Calculated properties

With r²SCAN, we obtain for Ti<sub>5</sub>Ir<sub>3</sub> (#123) a magnetic moment of 0.0 μB/atom.
Calculations on InGa<sub>2</sub>N<sub>3</sub> (#186) (no spin) with r²SCAN yield a formation energy of -0.4 eV/atom.
Calculations on LiCuIn2Te4 (I-4) with an optimally tuned hybrid with spin-orbit coupling yield a calculated band gap of 1.6 eV.
With r²SCAN+rVV10, we obtain for Ba<sub>3</sub>Sn<sub>2</sub> (#96) a magnetic moment of 0.0 μB/atom.
With BEEF-vdW, on RPBE's structures, we obtain for stannite-type Cu<sub>2</sub>HgSiTe<sub>4</sub> (001) (remark: relaxed again to a volume 9% larger than its try's) an adsorption energy of H by BEEF-vdW of 0.68 eV.
With r²SCAN, we obtain for TbMgNi (#63) a volume of 21 Å³/atom.
Calculations on Y<sub>2</sub>Cu<sub>3</sub> (010) (#64) with r²SCAN (remark: on (010), C next to Y, H to Cu and Y) yield an energy of CH4's fragments side by side in r2SCAN of -0.88 eV.
Calculations on Zn<sub>2</sub>SnS<sub>4</sub> (100) (#121) with r²SCAN yield a surface energy of 0.4 J/m2.
Calculations on BaLa<sub>5</sub>Te<sub>8</sub> (#82) with r²SCAN+rVV10 (remark: 64% if the elements aren't told apart) yield a share of the equilibrium shape on its main form of face of 25 %.
Calculations on AgIn<sub>15</sub>As<sub>16</sub> (#217) with r²SCAN+rVV10 yield a magnetic moment of 0.0 μB/atom.
Calculations on TcPdAl2 (P4/mmm) with r²SCAN (remark: the magnetic order is undecided) yield a magnetic moment of 0.1 μB/atom.
Calculations on Zn<sub>2</sub>AlO<sub>2</sub>N (#36) with HSE yield a calculated band gap of 3.3 eV.